{"formula": "cubic DyCu4In", "sg": "F-43m", "xc": "BEEF-vdW", "density of states within about 0.2 eV of the Fermi level [states/eV per atom]": 1.527, "spin polarisation near the Fermi level [%]": -79.98}
{"formula": "GeSi2", "sg": "Imma", "case": "-3% biaxial strain in the (001) plane, other dimensions held", "xc": "HSEsol", "calculated smallest direct gap [eV]": 1.432}